Simulation summary

* amorphous In-Ga-Zn oxide (In:Ga:Zn = 3:2:1), Ga atom (bonded to 5 O; 2.66 Å from the defect) at an O vacancy holding two H (charge +2; as one H on metal and a hydroxyl; the missing O was bonded to 2 In and 2 Ga; nearest metals Ga at 1.7 Å, In at 2.3 Å, In at 2.4 Å, Ga at 2.6 Å and In at 3.5 Å): LAK on r2SCAN geometries (remark: such values missed their lab check; a learned potential made the glass) nuclear quadrupole coupling constant C_Q of ⁷¹Ga -18.5 MHz
* reaction MoO2(acac)2* → MoO2(CH3C(O)CHC(CH2)O)(acac)* + H* on Mo(321), acac: acetylacetonate: RPBE//rev-vdW-DF2 (remark: this method puts whole depositions too far uphill) energy change of the surface reaction, each species adsorbed on its own -0.70 eV
* reaction Sc(Me-amd)Cp2* → Sc(CH3NC(CH3)NCH2)Cp2* + H* on Al/Sc-terminated Al3Sc(111) precovered with 3.4 C2H5 per nm², 2.03 nm² cell, Me-amd: N,N'-dimethylacetamidinate: optB88-vdW//rev-vdW-DF2 (remark: the same calculation in rev-vdW-DF2 missed its lab check on clean surfaces' barriers; it binds differently on the clean surface) coverage-induced shift of the transition-state energy from its clean-surface value, both relative to the gas phase 0.30 eV
* single Mn atom adsorbed on Ni(100): RPBE shortest distance to an Ni atom at the most stable adsorption site 2.47 Å, adatom height at the lowest-energy site, relative to the outermost atom of the clean surface 1.72 Å, Bader charge at the lowest-energy site 0.49 e, Hirshfeld spin moment (absolute value) of the adsorbed atom at its global-minimum adsorption site 4.24 μ_B
* a 4-atom Nb cluster on bare wurtzite ZnO(10-10), lowest form found, unreacted with the surface: HSE06+D3(BJ)//r2SCAN+rVV10 (remark: the same calculation in r2SCAN+rVV10 missed its lab check; rests on an intact structure that is metastable against reacting with the surface; the flat form isn't level) per-atom dissociation energy of the supported cluster into isolated adatoms 1.44 eV, cohesive energy per atom of the adsorbed cluster, including its bonding to the surface, vs. free atoms (positive = bound) 4.72 eV, dissociation energy into adsorbed 2-atom and 2-atom clusters 1.79 eV
* perovskite BaZrO3 supercell of 8 formula units with 1 Ba replaced by Zr and another 1 Ba removed, most favourable arrangement found, vanishing stress tensor, Pmm2, pseudocubic setting with a ≤ b ≤ c: r2SCAN+rVV10 (remark: not checked against measurements) lattice parameter a 4.109 Å, b lattice parameter 4.147 Å, cell parameter along the c axis 4.175 Å, V per formula unit 71.16 Å3, average bond angle at the anions bridging octahedra 161.9 degrees
* diffusion of H on interstitial sites along the (110) twin boundary in NiSi of MnP type: DFT (PBEsol) (remark: not checked against measurements) segregation energy referenced to the identical defect in bulk NiSi (negative values favor segregation) -0.05 eV
* iridium (Ir) (Fm-3m), unsupported (110) film with a thickness of 3.95 nm, made, conduction along [001] at 300 K, 29 atomic planes thick: RPBE on rescaled r2SCAN geometries (remark: not checked against measurements; a lower magnetic state may have been missed) width-normalized ballistic conductance 67.0 G₀/nm, Sharvin conductance per unit area 1.30 ×10¹⁵ S/m², ballistic conductance per unit area relative to bulk 0.648, (σ/τ)/(σ/τ)_bulk at equal constant τ 0.428
* TiAlN2 (I41/amd), I migration by the interstitial mechanism, at rest I takes a site of N and pushes that atom out, in the fastest direction, within the (001) plane, under 1 bar each of HI and H2, as if the solution stayed dilute and no compound formed: r2SCAN+rVV10 + harmonic transition-state theory on rescaled r2SCAN geometries and vibrations (remark: not checked against measurements; the small cell strains the interstitial, raising its energy; the small cell strains the saddle, raising its energy; one saddle of the network is mostly a move of host atoms, with an assumed prefactor; a lower path may have been missed; reaching this path from the most stable site may cost more) common logarithm of the permeability coefficient in atoms per metre per second at 100 °C -235.5, common logarithm of the permeability coefficient in atoms per metre per second at 400 °C -123.4, common logarithm of the permeability coefficient in atoms per metre per second at 800 °C -71.3
* atomic H adsorbed on Ru/Si-terminated CsCl-type RuSi(110) precovered with 2.1 tmm per nm², 0.97 nm² cell, tmm: trimethylenemethane: optB88-vdW//rev-vdW-DF2 (remark: the same calculation in rev-vdW-DF2 missed its lab check on clean surfaces) reaction energy of formation from gaseous H2 -0.27 eV, change in adsorbate binding energy from the clean surface (positive = weakened, negative = strengthened) -0.08 eV
* reaction N2* → 2 N* on Si-terminated tetragonal WSi2(112) precovered with 14.5 Si per nm², supercell area of 1.24 nm²: harmonic transition-state theory on rev-vdW-DF2 (remark: this method missed its lab check on clean surfaces' barriers; the surface itself rearranges; the layer rearranges into a lower form than its reference; an adsorbed state may be short-lived; the barrier may be far too high, as the path may not begin at the reactant's lowest pose; the search may have missed a lower arrangement of the layer) log10 k_f(200 °C) in s⁻¹ -1.1, log10 k_f(300 °C) in s⁻¹ 0.6, log10 k_f(400 °C) in s⁻¹ 1.8
* bare Ta(110), ordered monolayer of the amine C12H27N (R-NH2 → RNH2*, R = dodecyl), 4.35 molecules per nm², 1 per cell: r2SCAN+rVV10 on rev-vdW-DF2 geometries (remark: not checked against measurements) monolayer formation energy per molecule from the uncoated substrate and the vapor (negative values favorable) -1.97 eV, bare-surface work function Φ_0 5.01 eV